[DFT-r2SCAN] Ti at the Σ3(112)[1-10] symmetric tilt GB in fcc Cu, occupying Cu lattice sites, 6.39 solutes per nm² (remark: the solute changed the boundary's structure): minimum Ti-Cu distance = 2.49 Å, shortest Ti–Ti interatomic distance = 2.53 Å, Bader charge of the Ti solute = 1.12 e, solute-induced expansion normal to the boundary (relative to the clean boundary) = 0.23 Å